DFT results

Calculations on a Si dangling bond (backed by three O) near the interface of SiO2 on Si(001) (model 3) (3.6 Å into the amorphous SiO2 from interface 2, total charge 0, reaction: Si-H + H′2 → Si-H′ + HH′) with HISS + transition-state theory with a kT/h prefactor (remark: one path at one site in one model; the same calculation in HSE06 missed its lab check) yield a log10 of the zero-point-corrected forward rate per second (at 125 °C) of -18.8, a log10 of the zero-point-corrected forward rate per second (at 400 °C) of -5.6, a log10 of the zero-point-corrected reverse rate per second (at 125 °C) of -23.9 and a log10 of the zero-point-corrected reverse rate per second (at 400 °C) of -8.6.
With LC-ωPBE + transition-state theory with a kT/h prefactor, we obtain for a Si dangling bond (backed by three Si, a centre of the Pb family) near the interface of SiO2 on Si0.75Ge0.25(110) strained to the silicon lattice (0.9 Å into the Si0.75Ge0.25 from interface 1, total charge 0, reaction: Si• + H2 → Si-H + H) (remark: one path at one site in one model; the released atom ends up bonded, not free; the reactants have a lower arrangement; the same calculation in HSE06 missed its lab check) a log10 of the zero-point-corrected forward rate per second (at 125 °C) of -0.8 and a log10 of the zero-point-corrected forward rate per second (at 400 °C) of 5.0.
With RPBE + transition-state theory with a kT/h prefactor, we obtain for a regular As-As bond near the interface of Al2O3 on As-terminated In0.5Ga0.5As(001) (1.2 Å into the In0.5Ga0.5As from interface 1, the upper As-terminated (001) face of In0.5Ga0.5As against Al2O3, total charge 0, reaction: among the atoms of As-As + H2O, a step that breaks As-Al and O-H and forms As-H) (remark: one path at one site in one model; a more direct path may be much lower; not checked against measurements) a log10 of the zero-point-corrected forward rate per second (at 125 °C) of 9.4, a log10 of the zero-point-corrected forward rate per second (at 400 °C) of 11.0, a log10 of the zero-point-corrected reverse rate per second (at 125 °C) of 1.4 and a log10 of the zero-point-corrected reverse rate per second (at 400 °C) of 6.4.
With r2SCAN + transition-state theory with a kT/h prefactor, we obtain for missing O atom near the interface of amorphous SiO2 with amorphous InGaZnO4, atomistic model 2 (5.4 Å into the amorphous SiO2 from interface 1, total charge +1, reaction: Si-H-Si → Si-Si + H on a nearby anion) (remark: one path at one site in one model; not checked against measurements) a log10 of the zero-point-corrected forward rate per second (at 125 °C) of -13.6 and a log10 of the zero-point-corrected forward rate per second (at 400 °C) of -2.5.
With r2SCAN+rVV10 + transition-state theory with a kT/h prefactor, we obtain for a regular Zn-O bond near the interface of amorphous Al2O3 on amorphous InGaZn4O7 (0.2 Å into the amorphous Al2O3 from interface 1, total charge 0, reaction: Zn-O + H2O → Zn-OH + H-O) (remark: one path at one site in one model; not checked against measurements) a log10 of the zero-point-corrected forward rate per second (at 125 °C) of -4.4, a log10 of the zero-point-corrected forward rate per second (at 400 °C) of 2.9, a log10 of the zero-point-corrected reverse rate per second (at 125 °C) of -2.9 and a log10 of the zero-point-corrected reverse rate per second (at 400 °C) of 3.8.
With HSE06 + transition-state theory with a kT/h prefactor, we obtain for a Ga dangling bond with two As and one O back-bond near the Al2O3/Ga-terminated GaAs(001) interface (0.8 Å into the GaAs from interface 1, the upper cation-terminated (001) face of GaAs against Al2O3, total charge -1, reaction: Ga-H + H in a bond of the channel → bare Ga + H2) (remark: one path at one site in one model; the H2 is bound to the site; an end point may not be fully relaxed; the path dips below its start; not checked against measurements) a log10 of the zero-point-corrected forward rate per second (at 125 °C) of 0.2 and a log10 of the zero-point-corrected forward rate per second (at 400 °C) of 5.7.
Calculations on a near-interface N dangling bond back-bonded to two Si for Si3N4 on polar Al0.25Ga0.75N faces (1.8 Å into the amorphous Si3N4 from interface 2, the N face, (000-1), of Al0.25Ga0.75N against Si3N4, total charge 0, reaction: among the atoms of N• + H2, a step that breaks N-H and N-H and forms N-Si, N-H and Si-H) with r2SCAN+rVV10 + transition-state theory with a kT/h prefactor (remark: one path at one site in one model; a more direct path may be much lower; not checked against measurements) yield a log10 of the zero-point-corrected forward rate per second (at 125 °C) of -12.0 and a log10 of the zero-point-corrected forward rate per second (at 400 °C) of -1.6.
With HISS + transition-state theory with a kT/h prefactor, we obtain for a silicon dangling bond back-bonded to one silicon and two germanium atoms near the interface of HfO2/SiO2 on Si0.75Ge0.25(001) biaxially strained to match silicon (0.6 Å into the Si0.75Ge0.25 from interface 4, the lower (001) face of Si0.75Ge0.25 against SiO2, total charge 0, reaction: Si-H + NH3 → Si-NH2 + H2) (remark: one path at one site in one model; the bonds that change differ from those named; an end point may not be fully relaxed; more than one step, with one saddle converged; not checked against measurements) a log10 of the zero-point-corrected forward rate per second (at 125 °C) of -3.5 and a log10 of the zero-point-corrected forward rate per second (at 400 °C) of 3.4.
Calculations on an interfacial Ge dangling bond (Si₂Ge back-bonds) at SiO2 on unstrained Si0.5Ge0.5(001) (0.9 Å into the Si0.5Ge0.5 from interface 1, total charge 0, reaction: Ge• + HF → Ge-F + H) with LC-ωPBE + transition-state theory with a kT/h prefactor (remark: one path at one site in one model; the released atom ends up bonded, not free; not checked against measurements) yield a log10 of the zero-point-corrected forward rate per second (at 125 °C) of -4.9 and a log10 of the zero-point-corrected forward rate per second (at 400 °C) of 2.6.
Calculations on ordinary Al–O bond in the vicinity of the interface of amorphous HfO2 on amorphous Al2O3 (0.3 Å into the amorphous Al2O3 from interface 2, total charge 0, reaction: Al-O + H2O → Al-OH + H-O) with r2SCAN+rVV10 + transition-state theory with a kT/h prefactor (remark: one path at one site in one model; not checked against measurements) yield a log10 of the zero-point-corrected forward rate per second (at 125 °C) of 3.3 and a log10 of the zero-point-corrected forward rate per second (at 400 °C) of 7.5.
With r2SCAN + transition-state theory with a kT/h prefactor, we obtain for regular O site near the interface between amorphous InGa3Zn2O8 and amorphous HfO2 on top of it (0.7 Å into the amorphous InGa3Zn2O8 from interface 1, total charge +1, reaction: O-H → H on another O, sought towards the channel's middle) (remark: one path at one site in one model; not checked against measurements) a log10 of the zero-point-corrected forward rate per second (at 125 °C) of 5.8, a log10 of the zero-point-corrected forward rate per second (at 400 °C) of 9.0, a log10 of the zero-point-corrected reverse rate per second (at 125 °C) of 7.3 and a log10 of the zero-point-corrected reverse rate per second (at 400 °C) of 9.8.
Calculations on silicon dangling bond with two Si neighbors and one O neighbor, near the interface of a HfO2/SiO2 bilayer on Si(001) (0.6 Å into the Si from interface 1, the upper (001) face of Si against SiO2, total charge 0, reaction: Si• + H2O → Si-OH + H) with HISS + transition-state theory with a kT/h prefactor (remark: one path at one site in one model; the molecule starts bonded to another atom; the released atom ends up bonded, not free; an end point may not be fully relaxed; not checked against measurements) yield a log10 of the zero-point-corrected forward rate per second (at 125 °C) of -13.6 and a log10 of the zero-point-corrected forward rate per second (at 400 °C) of -2.5.
With r2SCAN+rVV10 + transition-state theory with a kT/h prefactor, we obtain for a regular Si-N bond near the interface of nitrided SiO2 on the polar faces of 4H-SiC (0.3 Å into the amorphous SiO2 from interface 1, the Si face, (0001), of 4H-SiC against nitrided SiO2, total charge 0, reaction: Si-N + H2 → Si-H + H-N) (remark: one path at one site in one model; more than one step, with one saddle converged; not checked against measurements) a log10 of the zero-point-corrected forward rate per second (at 125 °C) of -12.4, a log10 of the zero-point-corrected forward rate per second (at 400 °C) of -1.8, a log10 of the zero-point-corrected reverse rate per second (at 125 °C) of -0.9 and a log10 of the zero-point-corrected reverse rate per second (at 400 °C) of 5.0.
Calculations on a regular Si-O bond near the interface of SiO2 on GaN(1-100) (1.3 Å into the amorphous SiO2 from interface 1, total charge 0, reaction: Si-O + H2 → Si-H + H-O) with HISS + transition-state theory with a kT/h prefactor (remark: one path at one site in one model; not checked against measurements) yield a log10 of the zero-point-corrected forward rate per second (at 125 °C) of -27.6, a log10 of the zero-point-corrected forward rate per second (at 400 °C) of -10.8, a log10 of the zero-point-corrected reverse rate per second (at 125 °C) of -5.1 and a log10 of the zero-point-corrected reverse rate per second (at 400 °C) of 2.5.
Calculations on V_N near the Al2O3/GaN(0001) interface (4.1 Å into the GaN from interface 1, the Ga face, (0001), of GaN against Al2O3, total charge +2, reaction: H in the N vacancy → the vacancy + H on a nearby anion) with HISS + transition-state theory with a kT/h prefactor (remark: one path at one site in one model; not checked against measurements) yield a log10 of the zero-point-corrected forward rate per second (at 125 °C) of -20.0 and a log10 of the zero-point-corrected forward rate per second (at 400 °C) of -6.3.
With RPBE + transition-state theory with a kT/h prefactor, we obtain for an O vacancy near the interface of amorphous Al2O3 on amorphous InGaZnO4 (5.1 Å into the amorphous Al2O3 from interface 2, total charge 0, reaction: the O vacancy + H2 → 2 H on its cations) (remark: one path at one site in one model; not checked against measurements) a log10 of the zero-point-corrected forward rate per second (at 125 °C) of 5.5, a log10 of the zero-point-corrected forward rate per second (at 400 °C) of 8.8, a log10 of the zero-point-corrected reverse rate per second (at 125 °C) of -5.4 and a log10 of the zero-point-corrected reverse rate per second (at 400 °C) of 2.3.
With r2SCAN + transition-state theory with a kT/h prefactor, we obtain for regular bond between two silicon atoms near the Si(001)/Si4O5N2 interface (0.1 Å into the amorphous Si4O5N2 from interface 2, total charge 0, reaction: Si-Si + H2 → Si-H + H-Si) (remark: one path at one site in one model; more than one step, with one saddle converged; not checked against measurements) a log10 of the zero-point-corrected forward rate per second (at 125 °C) of -12.9, a log10 of the zero-point-corrected forward rate per second (at 400 °C) of -2.1, a log10 of the zero-point-corrected reverse rate per second (at 125 °C) of 2.6 and a log10 of the zero-point-corrected reverse rate per second (at 400 °C) of 7.1.
Calculations on regular O site near the interface between amorphous In2O3 and amorphous HfO2 on top of it (0.0 Å into the amorphous HfO2 from interface 1, total charge +1, reaction: O-H → H on another O, sought towards the channel's middle) with r2SCAN + transition-state theory with a kT/h prefactor (remark: one path at one site in one model; may include a change elsewhere in the stack; not checked against measurements) yield a log10 of the zero-point-corrected forward rate per second (at 125 °C) of 10.7, a log10 of the zero-point-corrected forward rate per second (at 400 °C) of 11.8, a log10 of the zero-point-corrected reverse rate per second (at 125 °C) of 3.7 and a log10 of the zero-point-corrected reverse rate per second (at 400 °C) of 7.7.
Calculations on a regular Zn-O bond near the interface of amorphous HfO2 on amorphous In3GaZn2O8 (0.9 Å into the amorphous HfO2 from interface 1, total charge 0, reaction: among the atoms of Zn-O + HF, a step that breaks O-H and Hf-O and forms Zn-O, O-Hf and O-H) with r2SCAN+rVV10 + transition-state theory with a kT/h prefactor (remark: one path at one site in one model; a more direct path may be much lower; more than one step, with one saddle converged; not checked against measurements) yield a log10 of the zero-point-corrected forward rate per second (at 125 °C) of -0.7, a log10 of the zero-point-corrected forward rate per second (at 400 °C) of 5.1, a log10 of the zero-point-corrected reverse rate per second (at 125 °C) of -7.7 and a log10 of the zero-point-corrected reverse rate per second (at 400 °C) of 0.9.
With HISS + transition-state theory with a kT/h prefactor, we obtain for an O vacancy in the near-interface region of amorphous SiO2 on a single MoS2 layer (2.5 Å into the amorphous SiO2 from interface 1, total charge +1, reaction: Si-H-Si → Si-Si + H on a nearby anion) (remark: one path at one site in one model; not checked against measurements) a log10 of the zero-point-corrected forward rate per second (at 125 °C) of -24.9 and a log10 of the zero-point-corrected forward rate per second (at 400 °C) of -9.2.
With r2SCAN + transition-state theory with a kT/h prefactor, we obtain for an unsaturated bond on a Si atom bonded to three other Si atoms, close to the interface of Al2O3 on Si(001) (0.9 Å into the Si from interface 1, the upper (001) face of Si against Al2O3, total charge +1, reaction: Si-H + H on an anion → bare Si + H2) (remark: one path at one site in one model; the same calculation in HSE06 missed its lab check) a log10 of the zero-point-corrected forward rate per second (at 125 °C) of -8.1 and a log10 of the zero-point-corrected forward rate per second (at 400 °C) of 0.7.
Calculations on a Si dangling bond (backed by two N and one O) near the interface of SiO2 on Si3N4 (0.7 Å into the amorphous Si3N4 from interface 2, total charge 0, reaction: Si-H → bare Si + H on a nearby anion) with HSE06 + transition-state theory with a kT/h prefactor (remark: one path at one site in one model; more than one step, with one saddle converged; not checked against measurements) yield a log10 of the zero-point-corrected forward rate per second (at 125 °C) of -17.1, a log10 of the zero-point-corrected forward rate per second (at 400 °C) of -4.6, a log10 of the zero-point-corrected reverse rate per second (at 125 °C) of -8.2 and a log10 of the zero-point-corrected reverse rate per second (at 400 °C) of 0.6.
With HSE06 + transition-state theory with a kT/h prefactor, we obtain for V_O near the orthorhombic Hf0.5Zr0.5O2(100)/amorphous SiO2 interface (1.8 Å into the amorphous SiO2 from interface 1, total charge 0, reaction: Si-Si + H2O → Si-OH + H-Si) (remark: one path at one site in one model; not checked against measurements) a log10 of the zero-point-corrected forward rate per second (at 125 °C) of -13.4, a log10 of the zero-point-corrected forward rate per second (at 400 °C) of -2.4, a log10 of the zero-point-corrected reverse rate per second (at 125 °C) of -9.9 and a log10 of the zero-point-corrected reverse rate per second (at 400 °C) of -0.4.
Calculations on ordinary Al–O bond in the vicinity of the interface of amorphous Al2O3 on amorphous InGa3Zn2O8 (1.9 Å into the amorphous Al2O3 from interface 1, total charge 0, reaction: Al-O + H2 → Al-H + H-O) with r2SCAN+rVV10 + transition-state theory with a kT/h prefactor (remark: one path at one site in one model; the bonds that change differ from those named; not checked against measurements) yield a log10 of the zero-point-corrected forward rate per second (at 125 °C) of 2.8 and a log10 of the zero-point-corrected forward rate per second (at 400 °C) of 7.1.